WSTe [#164] / PBE+D3(BJ) / frequency of the lowest Γ-point optical mode (negative values denote imaginary frequencies) 27.88 cm-1
1T-SnSe2 [P-3m1] / PET-OMat-S+D3(BJ) (machine-learned potential) / frequency of the lowest Γ-point optical mode (negative values denote imaginary frequencies) 118.5 cm-1
InAlPAs [#160], -1.5% biaxial strain in the (0001) plane, other dimensions held / SevenNet-l3i5 (machine-learned potential) / frequency of the lowest Γ-point optical mode (negative values denote imaginary frequencies) 73.67 cm-1
HgPb3STe3 [#25] / LDA / frequency of the lowest Γ-point optical mode (negative values denote imaginary frequencies) 24.44 cm-1
TiAgIr2 [#123] / PET-OMat-S (machine-learned potential) / frequency of the lowest Γ-point optical mode (negative values denote imaginary frequencies) 88.32 cm-1
yttrium chloride [#176] / PBEsol / frequency of the lowest Γ-point optical mode (negative values denote imaginary frequencies) 105.3 cm-1 / ε_∞ (isotropic average) 4.015 / static refractive index n(0) averaged over directions 2.004 / extraordinary minus ordinary refractive index 0.090
BaCd2P2 [#164], +0.8% biaxial strain in the (0001) plane / PBE / frequency of the lowest Γ-point optical mode (negative values denote imaginary frequencies) 66.37 cm-1
zirconia [#141], on the lattice of TiO2 / PBE / frequency of the lowest Γ-point optical mode (negative values denote imaginary frequencies) -197.2 cm-1
hexagonal Laves phase TaCr2 / r2SCAN / frequency of the lowest Γ-point optical mode (negative values denote imaginary frequencies) 84.81 cm-1
SnSiO4 [Cmmm], +0.8% biaxial strain in the (001) plane / rigid-ion Morse (force field) / frequency of the lowest Γ-point optical mode (negative values denote imaginary frequencies) -211.4 cm-1
BaMg2Bi2 [#164] / LDA / frequency of the lowest Γ-point optical mode (negative values denote imaginary frequencies) 52.33 cm-1
TiNbVSi6 [P2] / PET-OMat-S (machine-learned potential) / frequency of the lowest Γ-point optical mode (negative values denote imaginary frequencies) 137.8 cm-1
KB2C6 [Amm2] / PET-OMat-S (machine-learned potential) / frequency of the lowest Γ-point optical mode (negative values denote imaginary frequencies) -67.79 cm-1
lutetium [#194] / PET-OMAD-S (machine-learned potential) / frequency of the lowest Γ-point optical mode (negative values denote imaginary frequencies) 65.37 cm-1
InAlPSb [#160], +2% biaxial strain in the (0001) plane / SevenNet-l3i5 (machine-learned potential) / frequency of the lowest Γ-point optical mode (negative values denote imaginary frequencies) 59.23 cm-1
CoPtSi2 [#25] / PET-OMat-S (machine-learned potential) / frequency of the lowest Γ-point optical mode (negative values denote imaginary frequencies) 126.9 cm-1
nickel oxide [#131] / PET-OMat-S (machine-learned potential) / frequency of the lowest Γ-point optical mode (negative values denote imaginary frequencies) 207.6 cm-1
HfTaNbN3 [I4mm] / PET-OMat-S (machine-learned potential) / frequency of the lowest Γ-point optical mode (negative values denote imaginary frequencies) 65.37 cm-1
Sc2H3P3O9 [#176] / SevenNet-0 (machine-learned potential) / frequency of the lowest Γ-point optical mode (negative values denote imaginary frequencies) 72.85 cm-1
ordered Ge0.75Si0.25 [#166], +1.5% biaxial strain in the (0001) plane, other dimensions held / PET-MAD-S 1.6 (machine-learned potential) / frequency of the lowest Γ-point optical mode (negative values denote imaginary frequencies) 53.69 cm-1
WSSe, 2D sheet / PBE / frequency of the lowest Γ-point optical mode (negative values denote imaginary frequencies) 197.4 cm-1
orthorhombic tridymite (silica) [#20], +1.6% uniaxial strain along [100], other dimensions held / PBE / frequency of the lowest Γ-point optical mode (negative values denote imaginary frequencies) 28.88 cm-1
NaSbSeTe [#160] / PET-MAD-S 1.6 (machine-learned potential) / frequency of the lowest Γ-point optical mode (negative values denote imaginary frequencies) 52.36 cm-1
BaSnO2 [P4mm] / LDA / frequency of the lowest Γ-point optical mode (negative values denote imaginary frequencies) 126.5 cm-1